Calculated properties

r²SCAN+rVV10 predicts that MgHgSe2 (Pmn2_1, no. 31) has a m_h* (∥ a) of 0.21 m_0, a c-axis hole mass m_h,c of 1.4 m_0 and an effective hole mass parallel to b of 2.7 m_0.
r2SCAN meta-GGA predicts that ZnRhF6 (P-31c) has an effective mass of holes in the a–b plane of 15 m_0.
r2SCAN meta-GGA predicts that K3Ag2O4 (Cmcm) has a c-axis hole mass m_h,c of 3.1 m_0.
r2SCAN meta-GGA predicts that KLiPdF6 (P312, no. 149) has an effective mass of holes in the a–b plane of 17 m_0 and a c-axis hole mass m_h,c of 30 m_0.
r2SCAN meta-GGA gives strontium magnesium fluoride (P2_1, no. 4) a hole mass 2° off the a-axis of 3.5 m_0.
r2SCAN meta-GGA predicts that TlInCr2O8·2H2O (C2/m, no. 12) has a m_h* (5° from c) of 0.92 m_0, an effective hole mass along a direction tilted 5° from the normal to the b–c plane of 5.7 m_0 and an effective hole mass parallel to b of 16 m_0.
r2SCAN meta-GGA predicts that Na3Sr2PaO6 (C2/m) has a hole mass 7° off [101] of 2.3 m_0, an effective hole mass parallel to b of 5.1 m_0 and a hole mass 4° off [10−1] of 8.1 m_0.
r2SCAN meta-GGA gives PaPuO6 (I4/m) an effective mass of holes in the a–b plane of 1.9 m_0 and a c-axis hole mass m_h,c of 0.46 m_0.
r²SCAN+U+rVV10 gives Cs3Mo2I9 (P6_3/mmc, no. 194) an effective mass of holes in the a–b plane of 2.0 m_0 and a c-axis hole mass m_h,c of 3.8 m_0.
r²SCAN+U predicts that CaFeTeO6 (P312, no. 149) has an effective mass of holes in the a–b plane of 3.2 m_0 and a c-axis hole mass m_h,c of 11 m_0.
r²SCAN+rVV10 predicts that Ba3Sn2As4 (C2/c, no. 15) has a hole mass 13° off [10−1] of 0.90 m_0, a hole mass 4° off [101] of 0.98 m_0 and an effective hole mass parallel to b of 2.0 m_0.
r²SCAN+U gives VP2O7 (P-1, no. 2) a m_h* (∥ a) of 3.3 m_0 and a hole effective mass at 3° from the b axis of 14 m_0.
r2SCAN meta-GGA predicts that Na4Ti5O12 (C2/m, no. 12) has a hole mass 5° off the a-axis of 1.8 m_0, an effective hole mass parallel to b of 5.2 m_0 and a hole mass 5° off the ab-plane normal of 18 m_0.
r²SCAN+U gives Fe10OF19 (Amm2, no. 38) an effective hole mass parallel to b of 31 m_0.
r²SCAN+U predicts that CuCoP2O7 (P1, no. 1) has an effective mass of holes at 29° to the ac-plane normal of 4.4 m_0, a hole mass 26° off the a-axis of 10 m_0 and a hole mass 9° off the ab-plane normal of 19 m_0.
r²SCAN+rVV10 predicts that CsGdMgS3 (Cmcm) has a m_h* (∥ a) of 2.1 m_0, an effective hole mass parallel to b of 3.8 m_0 and a c-axis hole mass m_h,c of 12 m_0.